{"compound": "K₂Sb₄S₇", "space_group": "C2/c", "method": "r2SCAN+rVV10", "ΔH_f [eV atom⁻¹]": -0.67}
{"compound": "Hf6CN2", "space_group": "P-31m", "system": "dilute Mo solute", "method": "DFT-r2SCAN", "solution enthalpy ΔH_sol of molybdenum [eV]": 1.13, "solution energy of Mo referenced to its chemical potential at saturation [eV]": 1.33, "ΔV per Mo atom [Å^3]": -6.4}
{"compound": "CdAlSbS(102)", "space_group": "I2₁2₁2₁", "system": "slab: large", "method": "the study of adsorption in HSE06 (starting from r2SCAN's structures)", "DFT-HSE06 adsorption energy of atomic hydrogen [eV]": 0.26}
{"compound": "cubic Laves phase HfW₂(110)", "method": "the study of adsorption in HSE06 (starting from r2SCAN's structures)", "DFT-HSE06 adsorption energy of atomic nitrogen [eV]": -3.41, "DFT-HSE06 adsorption energy of atomic oxygen [eV]": -3.07, "E_ads(N) − E_ads(O) (HSE06) [eV]": -0.345}
{"compound": "GaAl₂Sb₃", "space_group": "Cc", "method": "DFT-r2SCAN", "mean atomic volume [Å3/atom]": 29.3}
{"compound": "LuGG (Lu₃Ga₅O₁₂)", "space_group": "Ia3̄d", "system": "Agᵢ", "method": "the study of a defect (r2SCAN, against HSE06's band edges)", "defect formation energy at mid-gap under the most favorable growth conditions [eV]": 5.20, "formation energy of the interstitial with the Fermi level at midgap, referenced to the pure element [eV]": 5.20}
{"compound": "Sc₂Ni₂In", "space_group": "P4/mbm", "method": "DFT-r2SCAN", "ΔH_f [eV atom⁻¹]": -0.53}
{"compound": "Ag₁₆PdIn₁₅Te₂₄Se₈", "space_group": "P1", "method": "r2SCAN+rVV10", "mean atomic volume [Å3/atom]": 31.6}